Computed values

Q: What does ωB97M-V/SMD//B3LYP-D4 give for Si–N bond rupture upon H$_{3}$PO$_{4}$ attack on the silicon nitride model compound Si(NH$_{2}$)$_{2}$F-NHSiH$_{3}$ in aqueous media (4 additional explicit H₂O, etchant at 1 mol L⁻¹, associative reaction path) (remark: this method missed its lab check)?
A: The electronic energy of the reactant complex relative to the separated reactants is -60.0 kJ/mol, the electronic energy of the first transition state relative to the separated reactants (Si-O forms) is -59.2 kJ/mol, the electronic energy of the first intermediate relative to the separated reactants (adduct) is -115.8 kJ/mol, the electronic energy of the second transition state relative to the separated reactants (2 H transfers) is -84.4 kJ/mol, the electronic energy of the second intermediate relative to the separated reactants (adduct) is -141.9 kJ/mol and the electronic energy of the third transition state relative to the separated reactants (Si-O forms) is -120.3 kJ/mol.